Simulation summary

Formula	Space group	Theory	Shortest Sn–X distance (X in the first shell) [angstrom]	Maximum first-shell Sn–neighbour separation r_max [angstrom]
TiSn3Se8	C2/m	r2SCAN+D3(BJ)	2.691	2.741